r2SCAN meta-GGA predicts that orthorhombic FePt₂Mn [Pmmm] (remark: not the ground state) has a V/N of 14.5 Å³/atom.
WC predicts that BiVF6 [R-3] (remark: doubtful: it relaxed to a cell whose proportions differ from the given one's by over 8%) has an E_f of -2.67 eV per atom.
HSE06 hybrid DFT gives PbHgSe2 [P3m1] a calculated bandgap of 1.06 eV.
HSE06 hybrid DFT gives Rb2NaAuH6 [I4/mmm] (remark: doubtful: it includes the strain energy of another functional's geometry) an E_f of -0.13 eV per atom.
DFT (PBEsol) predicts that tetragonal AgCo₄ [I4/m] (+3% biaxial strain parallel to (001), zero out-of-plane strain) has a calculated bandgap of 0.00 eV.
AM05 gives orthorhombic Cu₃Co₄Ni₅ [Pmm2] (under 5 GPa) a magnetization M of 0.77 μ_B/atom.
In the lab, unstrained DyAgCu4 (AuBe5 type, F-43m) shows a = 7.112 Å (powder, X-ray diffraction). DFT (PBEsol) predicts that cubic DyAgCu₄ [F-43m] (under biaxial strain of +1% in the (111) plane) has a unit-cell edge length a of 7.054 angstrom, a ρ of 9.927 g/cc, a mean NN distance of 2.606 angstrom, a smallest first-neighbour distance of silver of 2.884 angstrom, a longest Ag–neighbour distance in the first coordination sphere of 3.065 angstrom and a (111) out-of-plane strain of -0.970 %.
DFT (PBEsol) gives hexagonal PbTe (lead monotelluride) [P6₃mc] (in the unit cell of HgTe) a mean NN distance of 2.814 angstrom and an average distance from the Pb site to its 4 nearest neighbors of 2.823 angstrom.
MS-B86bl predicts that tetragonal Rb₂LaReN₄ [I-4] has a V/N of 22.7 Å³/atom.
DFT-LDA predicts that trigonal Nb₂SSeTe₂ [P3m1] (remark: doubtful: it includes the strain energy of another functional's geometry) has an E_f of -0.71 eV per atom.
HSE06 hybrid DFT gives orthorhombic CaRhFeAsP [Imm2] (+2.25% [010]/[001] shear strain) an electronic density of states near the Fermi level (within about 0.2 eV) of 0.286 states/eV per atom.
HSE06 hybrid DFT predicts that monoclinic HgN₄H₈Cl₂ [C2/m] has a calculated bandgap of 4.43 eV.
r2SCAN meta-GGA predicts that monoclinic CMn₂ [C2/m] (up-down-up-down spin configuration) (remark: doubtful) has an energy difference ΔE with respect to the FM-initialised solution of 23.01 meV per Mn atom.
DFT (PBEsol) predicts that rhombohedral Mo₂Co₃Ag₂ [R3m] has a magnetization M of 0.44 μ_B/atom.
vdW-DF-C09 predicts that orthorhombic LaAuSbBi [Pmm2] (-3% [001] uniaxial strain, lateral dimensions fixed) has an electronic density of states near the Fermi level (within about 0.2 eV) of 0.357 states/eV per atom.
r2SCAN meta-GGA predicts that trigonal ZnBi₂ [P-3m1] (+5.4% [1-100]/[0001] shear strain) has a ⟨v_F⟩ of 7.721 10⁵ m/s and a shear stress τ of 0.886 GPa.